{"compound": "gaseous WF6(PMe3)", "system": "name: hexafluoro(trimethylphosphine)tungsten", "method": "ωB97M-V//ωB97X-D3(BJ)", "proportion of W 5d character in the extra electron's orbital at the fragmented anion geometry [%]": 65, "proportion of F 2p character in the extra electron's orbital at the fragmented anion geometry [%]": 28, "fraction of the fragmented anion's excess-electron orbital lying outside the occupied free-atom shells [%]": 7, "RMS radius of the excess-electron orbital in the fragmented anion [Å]": 1.4}